Calculations on P substituting for Ru at the Σ3 (111)[1-10] symmetric tilt grain boundary in CsCl-type RuAl (one solute atom per 0.62 nm²) with PBEsol (remark: not checked against measurements) yield an E_seg,min (from a substitutional site in bulk RuAl, negative if bound) of -1.81 eV.